First-principles data

[HSE] beta-Ga2O3 (No. 12), Li–Be complex (Li(i)–Be(Ga)), charge +1, spin 1/2, on the Ga site with 4 O at a mean 1.84 Å, about Cs symmetry, nucleus: Be with 3 O at 1.56 to 1.58 Å and 1 Li at 2.34 Å, part of the defect, 2.74 Å from the atom with the most spin: principal ⁹Be hyperfine value (smallest in size) = -0.46 MHz, principal ⁹Be hyperfine value (middle in size) = 0.75 MHz, principal ⁹Be hyperfine value (largest in size) = 0.91 MHz
[HSE] cubic diamond (C), Be at a substitutional site (Be(C)), charge 0, spin 1, about Cs symmetry, nucleus: Be with 4 C at 1.61 to 1.74 Å, part of the defect, 1.74 Å from the atom with the most spin: principal ⁹Be hyperfine value (smallest in size) = 1.39 MHz, principal ⁹Be hyperfine value (middle in size) = 1.48 MHz, principal ⁹Be hyperfine value (largest in size) = 7.22 MHz